DFT results

We ran r²SCAN with a full core hole on an O atom (neighbours Ga at 1.96 Å (which has 4 O), Zn at 2.01 Å (4 O), Zn at 2.09 Å (4 O), In at 2.14 Å (5 O)) in In-Ga-Zn oxide (amorphous, 2:2:1 metal atomic ratio) (quenched sample no. 5, free of defects, convolved with a 1 eV broadening function, energies calibrated on the observed peak of ZnO) (remark: not checked against measurements; a learned potential made the glass) and found that its peak cross-section of the O K-edge absorption (1st of 3 peaks) is 1.51 Mb, its peak cross-section of the O K-edge absorption (2nd of 3 peaks) is 0.87 Mb and its peak cross-section of the O K-edge absorption (3rd of 3 peaks) is 0.36 Mb. We ran r²SCAN with half a core hole on an O atom (neighbours Zn at 2.06 Å (which has 4 O), Zn at 2.13 Å (5 O), In at 2.14 Å (5 O), In at 2.16 Å (6 O)) in In-Ga-Zn oxide (amorphous, 2:1:3 metal atomic ratio) (quenched sample no. 4, free of defects, convolved with a 1 eV broadening function, energies calibrated on the observed peak of ZnO) (remark: not checked against measurements; a learned potential made the glass) and found that its peak cross-section of the O K-edge absorption (1st of 4 peaks) is 1.09 Mb, its peak cross-section of the O K-edge absorption (2nd of 4 peaks) is 0.71 Mb, its peak cross-section of the O K-edge absorption (3rd of 4 peaks) is 0.80 Mb and its peak cross-section of the O K-edge absorption (4th of 4 peaks) is 0.58 Mb. When an O atom (neighbours Zn at 2.02 Å (which has 4 O), Zn at 2.04 Å (5 O), Zn at 2.05 Å (4 O), In at 2.20 Å (6 O), Zn at 2.28 Å (5 O)) in amorphous In-Zn-O with In:Zn = 1:5 (quenched sample no. 5, free of defects, convolved with a 1 eV broadening function, energies calibrated on the observed peak of ZnO) is calculated with LAK with a full core hole on r²SCAN geometries (remark: not checked against measurements; a learned potential made the glass), the peak cross-section of the O K-edge absorption (1st of 2 peaks) is 1.03 Mb and the peak cross-section of the O K-edge absorption (2nd of 2 peaks) is 1.12 Mb. We ran LAK with a full core hole on r²SCAN geometries on an O atom (neighbours Ga at 1.88 Å (which has 4 O), In at 2.10 Å (6 O), In at 2.25 Å (5 O), Zn at 2.44 Å (5 O); 3.33 Å from the defect) at an O vacancy (charge +2; the missing O was bonded to 3 In and 1 Ga; nearest metals Ga at 2.0 Å, In at 2.3 Å, In at 2.4 Å, In at 2.9 Å and In at 3.5 Å) in In-Ga-Zn oxide (amorphous, 10:1:1 metal atomic ratio) (1 eV broadening, energies calibrated against the measured ZnO peak) (remark: not checked against measurements; a learned potential made the glass; includes a lasting rearrangement of the glass) and found that its peak cross-section of the O K-edge absorption (1st of 3 peaks) is 0.90 Mb, its peak cross-section of the O K-edge absorption (2nd of 3 peaks) is 0.89 Mb and its peak cross-section of the O K-edge absorption (3rd of 3 peaks) is 0.94 Mb. When an O atom (of a hydroxyl; neighbours Zn at 1.98 Å (which has 4 O), Zn at 2.12 Å (5 O), In at 2.21 Å (6 O); H at 1.026 Å; 1.03 Å from the defect) at interstitial H (charge +1; as a hydroxyl; nearest metals Zn at 2.5 Å, Zn at 2.5 Å, In at 2.7 Å, In at 2.7 Å and In at 2.8 Å) in amorphous In-Zn-O with In:Zn = 5:1 (1 eV broadening, energies calibrated against the measured ZnO peak) is calculated with r²SCAN with a full core hole (remark: not checked against measurements; a learned potential made the glass), the peak cross-section of the O K-edge absorption (1st of 2 peaks) is 0.92 Mb and the peak cross-section of the O K-edge absorption (2nd of 2 peaks) is 1.30 Mb. When an O atom (neighbours Ga at 1.89 Å (which has 4 O), Zn at 1.97 Å (4 O), Zn at 2.01 Å (4 O), In at 2.25 Å (6 O); 3.89 Å from the defect) at an O vacancy (charge +2; the missing O was bonded to 1 In, 1 Ga and 1 Zn; nearest metals Zn at 2.7 Å, Zn at 2.7 Å, Ga at 2.8 Å, In at 3.1 Å and Ga at 3.6 Å) in amorphous In-Ga-Zn oxide (In:Ga:Zn = 2:1:2) (1 eV broadening, energy scale calibrated to ZnO's measured peak) is calculated with LAK with a full core hole on r²SCAN geometries (remark: not checked against measurements; a learned potential made the glass; includes a lasting rearrangement of the glass), the peak cross-section of the O K-edge absorption (1st of 2 peaks) is 1.00 Mb and the peak cross-section of the O K-edge absorption (2nd of 2 peaks) is 0.86 Mb. We ran r²SCAN with a full core hole on an O atom (neighbours Ga at 1.85 Å (which has 3 O), Zn at 1.95 Å (4 O), In at 2.06 Å (6 O); 3.23 Å from the defect) at an O vacancy (charge 0; the missing O was bonded to 3 Ga; nearest metals Ga at 1.4 Å, Ga at 1.6 Å, Ga at 2.1 Å, Ga at 2.8 Å and Ga at 3.4 Å) in amorphous In-Ga-Zn oxide (In:Ga:Zn = 1:4:1) (1 eV broadening, energy scale calibrated to ZnO's measured peak) (remark: not checked against measurements; a learned potential made the glass) and found that its peak cross-section of the O K-edge absorption (1st of 3 peaks) is 0.95 Mb, its peak cross-section of the O K-edge absorption (2nd of 3 peaks) is 0.62 Mb and its peak cross-section of the O K-edge absorption (3rd of 3 peaks) is 0.55 Mb. We ran r²SCAN with a full core hole on an O atom (neighbours Zn at 2.09 Å (which has 4 O), In at 2.11 Å (5 O), Zn at 2.27 Å (5 O), In at 2.28 Å (6 O)) in In-Ga-Zn oxide (amorphous, 2:1:1 metal atomic ratio) (quenched sample no. 5, free of defects, convolved with a 1 eV broadening function, energies calibrated on the observed peak of ZnO) (remark: not checked against measurements; a learned potential made the glass) and found that its peak cross-section of the O K-edge absorption (1st of 2 peaks) is 1.05 Mb and its peak cross-section of the O K-edge absorption (2nd of 2 peaks) is 0.70 Mb. When an O atom (neighbours Ga at 1.82 Å (which has 4 O), Ga at 1.85 Å (4 O), Zn at 2.05 Å (5 O)) in amorphous Ga-Zn-O with Ga:Zn = 5:1 (quenched sample no. 2, free of defects, convolved with a 1 eV broadening function, energies calibrated on the observed peak of ZnO) is calculated with r²SCAN with half a core hole (remark: not checked against measurements; a learned potential made the glass), the peak cross-section of the O K-edge absorption (1st of 2 peaks) is 1.55 Mb and the peak cross-section of the O K-edge absorption (2nd of 2 peaks) is 0.55 Mb. When an O atom (neighbours Ga at 1.79 Å (which has 4 O), Zn at 1.89 Å (4 O), Zn at 1.98 Å (4 O)) in amorphous Ga-Zn-O with Ga:Zn = 2:1 (quenched sample no. 7, free of defects, convolved with a 1 eV broadening function, energies calibrated on the observed peak of ZnO) is calculated with LAK with a full core hole on r²SCAN geometries (remark: not checked against measurements; a learned potential made the glass), the peak cross-section of the O K-edge absorption (1st of 3 peaks) is 0.90 Mb, the peak cross-section of the O K-edge absorption (2nd of 3 peaks) is 0.99 Mb and the peak cross-section of the O K-edge absorption (3rd of 3 peaks) is 0.41 Mb. When an O atom (neighbours Ga at 1.79 Å (which has 4 O), In at 2.08 Å (5 O), In at 2.11 Å (6 O)) in In-Ga-Zn oxide (amorphous, 2:3:1 metal atomic ratio) (quenched sample no. 8, free of defects, convolved with a 1 eV broadening function, energies calibrated on the observed peak of ZnO) is calculated with r²SCAN with a full core hole (remark: not checked against measurements; a learned potential made the glass), the peak cross-section of the O K-edge absorption (1st of 3 peaks) is 1.18 Mb, the peak cross-section of the O K-edge absorption (2nd of 3 peaks) is 0.84 Mb and the peak cross-section of the O K-edge absorption (3rd of 3 peaks) is 0.59 Mb. We ran r²SCAN with half a core hole on an O atom (neighbours Ga at 1.82 Å (which has 4 O), Ga at 1.93 Å (5 O), Zn at 2.01 Å (4 O); 1.91 Å from the defect) at an O vacancy (charge +2; the missing O was bonded to 2 Ga and 1 Zn; nearest metals Zn at 2.1 Å, Ga at 2.1 Å, Ga at 2.5 Å, Ga at 3.1 Å and Ga at 3.7 Å) in amorphous Ga-Zn-O with Ga:Zn = 1:1 (1 eV broadening, energies calibrated against the measured ZnO peak) (remark: not checked against measurements; a learned potential made the glass; includes a lasting rearrangement of the glass) and found that its peak cross-section of the O K-edge absorption (1st of 3 peaks) is 1.28 Mb, its peak cross-section of the O K-edge absorption (2nd of 3 peaks) is 0.56 Mb and its peak cross-section of the O K-edge absorption (3rd of 3 peaks) is 0.60 Mb. When an O atom (neighbours In at 2.14 Å (which has 6 O), In at 2.14 Å (6 O), In at 2.16 Å (6 O), In at 2.26 Å (6 O)) in amorphous In-Zn-O with In:Zn = 2:1 (quenched sample no. 8, free of defects, convolved with a 1 eV broadening function, energies calibrated on the observed peak of ZnO) is calculated with LAK with a full core hole on r²SCAN geometries (remark: not checked against measurements; a learned potential made the glass), the peak cross-section of the O K-edge absorption (1st of 2 peaks) is 0.96 Mb and the peak cross-section of the O K-edge absorption (2nd of 2 peaks) is 0.94 Mb. When an O atom (neighbours Zn at 1.90 Å (which has 4 O), Zn at 1.96 Å (4 O), Zn at 1.97 Å (4 O), Zn at 2.03 Å (4 O)) in amorphous Ga-Zn-O with Ga:Zn = 1:5 (quenched sample no. 4, free of defects, convolved with a 1 eV broadening function, energies calibrated on the observed peak of ZnO) is calculated with r²SCAN with half a core hole (remark: not checked against measurements; a learned potential made the glass), the peak cross-section of the O K-edge absorption (1st of 3 peaks) is 0.83 Mb, the peak cross-section of the O K-edge absorption (2nd of 3 peaks) is 1.02 Mb and the peak cross-section of the O K-edge absorption (3rd of 3 peaks) is 1.00 Mb. When an O atom (neighbours Ga at 1.91 Å (which has 6 O), In at 2.09 Å (5 O), In at 2.23 Å (6 O)) in amorphous In-Ga oxide (In:Ga = 1:2) (defect-free, quenched sample 7, 1 eV broadening, energy scale calibrated to ZnO's measured peak) is calculated with r²SCAN with half a core hole (remark: not checked against measurements; a learned potential made the glass), the peak cross-section of the O K-edge absorption (1st of 3 peaks) is 1.01 Mb, the peak cross-section of the O K-edge absorption (2nd of 3 peaks) is 0.85 Mb and the peak cross-section of the O K-edge absorption (3rd of 3 peaks) is 0.55 Mb. We ran r²SCAN with a full core hole on an O atom (neighbours In at 2.15 Å (which has 6 O), In at 2.19 Å (6 O), In at 2.24 Å (6 O), In at 2.56 Å (6 O)) in In-Ga-Zn oxide (amorphous, 3:2:1 metal atomic ratio) (quenched sample no. 3, free of defects, convolved with a 1 eV broadening function, energies calibrated on the observed peak of ZnO) (remark: not checked against measurements; a learned potential made the glass) and found that its peak cross-section of the O K-edge absorption (1st of 2 peaks) is 0.94 Mb and its peak cross-section of the O K-edge absorption (2nd of 2 peaks) is 0.92 Mb. We ran LAK with a full core hole on r²SCAN geometries on an O atom (neighbours Ga at 1.83 Å (which has 4 O), Zn at 1.93 Å (4 O), Zn at 1.94 Å (4 O)) in In-Ga-Zn oxide (amorphous, 1:1:4 metal atomic ratio) (quenched sample no. 5, free of defects, convolved with a 1 eV broadening function, energies calibrated on the observed peak of ZnO) (remark: not checked against measurements; a learned potential made the glass) and found that its peak cross-section of the O K-edge absorption (1st of 3 peaks) is 1.10 Mb, its peak cross-section of the O K-edge absorption (2nd of 3 peaks) is 0.56 Mb and its peak cross-section of the O K-edge absorption (3rd of 3 peaks) is 0.45 Mb. We ran r²SCAN with half a core hole on an O atom (neighbours Ga at 1.85 Å (which has 4 O), In at 2.01 Å (5 O), In at 2.09 Å (5 O)) in In-Ga-Zn oxide (amorphous, 1:2:1 metal atomic ratio) (quenched sample no. 5, free of defects, convolved with a 1 eV broadening function, energies calibrated on the observed peak of ZnO) (remark: not checked against measurements; a learned potential made the glass) and found that its peak cross-section of the O K-edge absorption (1st of 3 peaks) is 0.87 Mb, its peak cross-section of the O K-edge absorption (2nd of 3 peaks) is 1.04 Mb and its peak cross-section of the O K-edge absorption (3rd of 3 peaks) is 0.81 Mb. We ran LAK with a full core hole on r²SCAN geometries on an O atom (neighbours Ga at 1.86 Å (which has 4 O), In at 2.13 Å (4 O), In at 2.19 Å (5 O); 1.49 Å from the defect) at an O vacancy (charge +2; the missing O was bonded to 2 In and 1 Ga; nearest metals Ga at 1.8 Å, In at 2.4 Å, In at 2.6 Å, Zn at 3.2 Å and In at 3.5 Å) in amorphous In-Ga-Zn oxide (In:Ga:Zn = 5:1:6) (1 eV broadening, energy scale calibrated to ZnO's measured peak) (remark: not checked against measurements; a learned potential made the glass) and found that its peak cross-section of the O K-edge absorption (1st of 3 peaks) is 1.15 Mb, its peak cross-section of the O K-edge absorption (2nd of 3 peaks) is 0.60 Mb and its peak cross-section of the O K-edge absorption (3rd of 3 peaks) is 0.43 Mb. When an O atom (neighbours Ga at 1.88 Å (which has 4 O), Ga at 1.90 Å (5 O), In at 2.10 Å (5 O)) in amorphous InGaZnO4 cooled from the melt at 3 K/ps (quenched sample no. 5, free of defects, convolved with a 1 eV broadening function, energies calibrated on the observed peak of ZnO) is calculated with r²SCAN with a full core hole (remark: not checked against measurements; a learned potential made the glass), the peak cross-section of the O K-edge absorption (1st of 2 peaks) is 1.21 Mb and the peak cross-section of the O K-edge absorption (2nd of 2 peaks) is 0.79 Mb. We ran LAK with a full core hole on r²SCAN geometries on an O atom (neighbours Ga at 1.96 Å (which has 4 O), Zn at 2.02 Å (4 O), Ga at 2.07 Å (4 O), Zn at 2.10 Å (4 O); 2.48 Å from the defect) at an O vacancy (charge +2; the missing O was bonded to 1 Ga and 3 Zn; nearest metals Ga at 2.1 Å, Zn at 2.3 Å, Zn at 2.4 Å, Zn at 2.5 Å and Zn at 3.2 Å) in amorphous Ga-Zn oxide (Ga:Zn = 1:2) (1 eV broadening, energy scale calibrated to ZnO's measured peak) (remark: not checked against measurements; a learned potential made the glass) and found that its peak cross-section of the O K-edge absorption (1st of 3 peaks) is 1.10 Mb, its peak cross-section of the O K-edge absorption (2nd of 3 peaks) is 1.01 Mb and its peak cross-section of the O K-edge absorption (3rd of 3 peaks) is 0.46 Mb. When an O atom (neighbours Zn at 1.96 Å (which has 4 O), Zn at 2.00 Å (4 O), Zn at 2.04 Å (4 O), In at 2.30 Å (6 O)) in amorphous In-Zn oxide (In:Zn = 1:2) (defect-free, quenched sample 2, 1 eV broadening, energy scale calibrated to ZnO's measured peak) is calculated with r²SCAN with a full core hole (remark: not checked against measurements; a learned potential made the glass), the peak cross-section of the O K-edge absorption (1st of 4 peaks) is 1.08 Mb, the peak cross-section of the O K-edge absorption (2nd of 4 peaks) is 1.00 Mb, the peak cross-section of the O K-edge absorption (3rd of 4 peaks) is 0.47 Mb and the peak cross-section of the O K-edge absorption (4th of 4 peaks) is 0.39 Mb. When an O atom (neighbours Ga at 1.81 Å (which has 4 O), Ga at 1.86 Å (4 O), Zn at 1.97 Å (4 O)) in In-Ga-Zn oxide (amorphous, 1:3:2 metal atomic ratio) (quenched sample no. 6, free of defects, convolved with a 1 eV broadening function, energies calibrated on the observed peak of ZnO) is calculated with LAK with a full core hole on r²SCAN geometries (remark: not checked against measurements; a learned potential made the glass), the peak cross-section of the O K-edge absorption (1st of 2 peaks) is 1.02 Mb and the peak cross-section of the O K-edge absorption (2nd of 2 peaks) is 1.01 Mb. When an O atom (neighbours Ga at 1.82 Å (which has 4 O), Ga at 1.90 Å (5 O), Ga at 1.92 Å (5 O)) in amorphous In-Ga-O with In:Ga = 1:5 (quenched sample no. 8, free of defects, convolved with a 1 eV broadening function, energies calibrated on the observed peak of ZnO) is calculated with r²SCAN with a full core hole (remark: not checked against measurements; a learned potential made the glass), the peak cross-section of the O K-edge absorption (1st of 2 peaks) is 0.90 Mb and the peak cross-section of the O K-edge absorption (2nd of 2 peaks) is 1.33 Mb.